Computed values

## KNaNb2O6 (R3)
GGA-PBEsol results
remark: doubtful: it includes the strain energy of another functional's geometry
energy of mixing from NaNbO3 and KNbO3 in the R-3 structure: 11.77 meV/atom